AgO3Ti (space group P-1); r²SCAN; mean Bader charge (Ag) 0.98 e; mean Bader charge (Ti) 2.32 e; mean Bader charge (O) -1.10 e
C8H9N3O2 (space group P-1); r²SCAN+rVV10; mean Bader charge (C) 0.69 e; mean Bader charge (H) 0.08 e; mean Bader charge (O) -1.16 e; mean Bader charge (N) -1.31 e
La2Ni3P (space group Fmmm); r²SCAN; mean Bader charge (La) 1.48 e; mean Bader charge (Ni) -0.61 e; mean Bader charge (P) -1.14 e
Sr2Cu4Ge3Si (space group P-4m2); r²SCAN; mean Bader charge (Sr) 1.37 e; mean Bader charge (Cu) -0.27 e; mean Bader charge (Ge) -0.48 e; mean Bader charge (Si) -0.23 e
AlBaCaMg (space group F-43m); r²SCAN; mean Bader charge (Ba) 0.91 e; mean Bader charge (Ca) 1.28 e; mean Bader charge (Mg) -0.46 e; mean Bader charge (Al) -1.73 e
CoCs2O3 (space group Cmce); r²SCAN+U; mean Bader charge (Cs) 0.85 e; mean Bader charge (Co) 1.67 e; mean Bader charge (O) -1.13 e
Sr3In2Cl8 (space group C2/m); r²SCAN+rVV10; mean Bader charge (Sr) 1.62 e; mean Bader charge (In) 0.82 e; mean Bader charge (Cl) -0.81 e
C10H8O6Pb (space group C2/c); r²SCAN+rVV10; mean Bader charge (Pb) 1.49 e; mean Bader charge (H) 0.22 e; mean Bader charge (C) 0.42 e; mean Bader charge (O) -1.24 e
strontium peroxide (SrO2) (space group C2/c); r²SCAN; mean Bader charge (Sr) 1.62 e; mean Bader charge (O) -0.81 e
HgMgS4Sn (space group Imma); r²SCAN; mean Bader charge (Mg) 1.70 e; mean Bader charge (Hg) 0.63 e; mean Bader charge (Sn) 1.70 e; mean Bader charge (S) -1.01 e
CsMgScSe3 (space group P21/m); r²SCAN+rVV10; mean Bader charge (Cs) 0.81 e; mean Bader charge (Mg) 1.63 e; mean Bader charge (Sc) 1.81 e; mean Bader charge (Se) -1.42 e
Ir2La3Mg3Pd (space group P-62m); r²SCAN; mean Bader charge (La) 1.31 e; mean Bader charge (Mg) 1.35 e; mean Bader charge (Ir) -2.46 e; mean Bader charge (Pd) -3.05 e
CeNiGa (space group Pnma); r²SCAN; mean Bader charge (Ce) 1.20 e; mean Bader charge (Ni) -0.79 e; mean Bader charge (Ga) -0.41 e
AlSiSr (space group I41md); r²SCAN; mean Bader charge (Sr) 1.32 e; mean Bader charge (Al) 1.00 e; mean Bader charge (Si) -2.32 e
Ag2Ca2In3 (space group C2/m); r²SCAN; mean Bader charge (Ca) 1.37 e; mean Bader charge (Ag) -0.86 e; mean Bader charge (In) -0.34 e
Hf2Ni2Cu2InAl (space group P-4m2); r²SCAN; mean Bader charge (Hf) 1.51 e; mean Bader charge (Ni) -1.23 e; mean Bader charge (Cu) -0.86 e; mean Bader charge (In) -0.07 e; mean Bader charge (Al) 1.24 e
Hf2ZrCu4Si4 (space group Immm); r²SCAN; mean Bader charge (Hf) 1.59 e; mean Bader charge (Zr) 1.49 e; mean Bader charge (Cu) -0.42 e; mean Bader charge (Si) -0.75 e
Au7La2Zn12 (space group P-3); r²SCAN; mean Bader charge (La) 1.66 e; mean Bader charge (Au) -1.10 e; mean Bader charge (Zn) 0.36 e
F6NaRb4 (space group R-3c); r²SCAN; mean Bader charge (Rb) 0.90 e; mean Bader charge (Na) 0.89 e; mean Bader charge (F) -0.75 e
PPd3Sn2 (space group Cmc21); r²SCAN; mean Bader charge (Pd) -0.36 e; mean Bader charge (Sn) 0.63 e; mean Bader charge (P) -0.19 e
Ni3Sc2Ti (space group Immm); r²SCAN; mean Bader charge (Sc) 1.49 e; mean Bader charge (Ti) 1.30 e; mean Bader charge (Ni) -1.43 e
NaFeCmWO6 (space group P21); r²SCAN+U; mean Bader charge (Na) 0.89 e; mean Bader charge (Fe) 1.52 e; mean Bader charge (Cm) 2.14 e; mean Bader charge (W) 3.15 e; mean Bader charge (O) -1.28 e
C8H16CoO12 (space group P-1); r²SCAN+U+rVV10; mean Bader charge (Co) 1.48 e; mean Bader charge (H) 0.57 e; mean Bader charge (C) 0.56 e; mean Bader charge (O) -1.26 e
AuCd2La (space group Cmcm); r²SCAN; mean Bader charge (La) 1.48 e; mean Bader charge (Au) -1.19 e; mean Bader charge (Cd) -0.15 e